First-principles data

* KSn2 (P6_3/mmc, no. 194): r2SCAN meta-GGA mean atomic volume 31.1 Å³/atom